PBEsol, with the gap widened to HSE06's gives PrInO3 (Pnma) (remark: 4f levels left out) an electronic permittivity with the gap widened to HSE06's of 4.3 and a static permittivity with the gap widened to HSE06's of 25.4.
PBEsol, with the gap widened to HSE06's predicts that zinc blende MgS (carriers: both) has an electronic permittivity with the gap widened to HSE06's of 3.7 and a static permittivity with the gap widened to HSE06's of 6.3.
PBEsol, with the gap widened to HSE06's gives cristobalite-type BAsO₄ an electronic permittivity with the gap widened to HSE06's of 2.7 and a static permittivity with the gap widened to HSE06's of 5.3.
PBEsol, with the gap widened to HSE06's gives LiTlCdSe3 (Cm) an electronic permittivity with the gap widened to HSE06's of 6.9 and a static permittivity with the gap widened to HSE06's of 11.5.
PBEsol, with the gap widened to HSE06's gives SnCaO₃ (R-3) an electronic permittivity with the gap widened to HSE06's of 3.5 and a static permittivity with the gap widened to HSE06's of 11.0.
PBEsol, with the gap widened to HSE06's predicts that Cd₂HgSeS₂ (Cmc2₁) has an electronic permittivity with the gap widened to HSE06's of 6.4 and a static permittivity with the gap widened to HSE06's of 11.5.
PBEsol, with the gap widened to HSE06's predicts that CdSc2S4 (Fd-3m) has an electronic permittivity with the gap widened to HSE06's of 6.2 and a static permittivity with the gap widened to HSE06's of 15.9.